Simulation summary

formula & symmetry & case & theory & remark & result \\
\hline
NiAu2Sb6 & P-31m & (11-20) surface, 13.6 Å film & r2SCAN meta-GGA & - & average nearest-neighbor distance ⟨d$_{NN}$⟩ 2.607 Å; distance between the top and bottom atomic planes of the slab 12.51 Å; shortest interatomic distance d$_{min}$ 2.444 Å \\
(10$\bar{1}$0) AgGa$_3$Al surface & P6$_3$mc & film 10.2 angstroms in thickness & DFT (PBEsol) & - & electron work function 4.2 eV \\
(110) Ga$_2$AlN$_3$ surface & C222$_1$ & film 8.5 angstroms in thickness & DFT (PBEsol) & - & E$_{vac}$ − E$_{VBM}$ 5.8 eV \\
YGaAl2 & P4/mmm & Pb substituting for Al, 1 in 16 & HSE06 hybrid DFT & - & energy of substitution 0.6 eV \\
Pb7Ga2 & P-31m & - & vdW-DF-cx & doubtful: it includes the strain energy of another functional's geometry & ΔE$_f$ 0.0 eV atom⁻¹ \\
ordered Cd$_{0.6}$Hg$_{0.4}$Te & Imm2 & - & r2SCAN meta-GGA & - & ΔE$_f$ -0.4 eV atom⁻¹ \\
Sb4S2SeTe3 & Cm & sheet, 2 layers & r2SCAN+D3(BJ) & doubtful & electron effective mass m* 0.18 m_0 \\
(110) BiAsSe surface & Pnma & film 8.7 angstroms in thickness & r2SCAN+D3(BJ)-ATM+SOC & - & E$_{vac}$ − E$_{VBM}$ 4.9 eV \\
W$_3$VS$_7$Se & Pm & neutral S monovacancy (site 2 of 7), 24-atom simulation cell & rVV10 & - & mean density of states in a window of roughly ±0.4 eV centred on E$_F$ 0.375 states/eV per atom \\
Sr$_2$UCoO$_6$ & Fm$\bar{3}$m & - & DFT (PBEsol) & doubtful & volume per atom 13 Å3/atom \\
Ca2Ni & Cmcm & (001) surface, 4.0 Å film & HSE06 hybrid DFT & - & electron work function 2.5 eV \\
Fe$_4$PdNi$_7$ & P$\bar{1}$ & - & HSE06 hybrid DFT & - & mean density of states in a window of roughly ±0.4 eV centred on E$_F$ 0.321 states/eV per atom; spin polarization P close to the Fermi level -35.63 %; maximum local spin moment 3.373 Bohr magnetons \\
(110) Au$_2$AgZn surface & P4/mmm & film 6.3 angstroms in thickness & BEEF-vdW & doubtful: it includes the strain energy of another functional's geometry & surface energy 0.7 J/m² \\
Mg$_6$VCrO$_8$ & P4/mmm & neutral O monovacancy (next to 2 Cr and 4 Mg), 32-atom host supercell, chemical potentials taken from the elemental phases & DFT (PBEsol) & - & formation energy 5.4 eV \\
iron(II) pyrophosphate & P2$_1$/c & neutral interstitial O, 44-atom simulation cell & HSE06 hybrid DFT & doubtful & calculated largest energy gap near the Fermi level 1.060 eV \\
Sr$_2$Mg$_6$Zn$_3$ & P31m & - & r2SCAN meta-GGA & - & unit-cell parameter a 8.576 Å; unit-cell parameter c 4.448 Å \\